* amorphous phase of In-Ga-Zn-O with 4:1:1 cation stoichiometry, O atom (neighbours Zn at 1.93 Å (which has 4 O), In at 2.11 Å (6 O), In at 2.15 Å (5 O), In at 2.53 Å (4 O); 3.1 Å from the defect) at an O vacancy (charge 0; the missing O was bonded to 4 In; nearest metals In at 1.8 Å, In at 2.1 Å, In at 2.2 Å, In at 2.8 Å and In at 3.5 Å), broadening = 1 eV, energy calibrated to expt. ZnO peak: r2SCAN with a full core hole (remark: not checked against measurements; a learned potential made the glass; includes a lasting rearrangement of the glass) σ_peak (O K-edge absorption, 1st of 4 peaks) 0.99 Mb, O K-edge absorption cross section at the 2nd of 4 peaks 0.71 Mb, oxygen K-edge X-ray absorption cross section at peak 3 of 4 0.63 Mb, absolute height of the 4th of 4 oxygen K-edge XAS peaks 0.38 Mb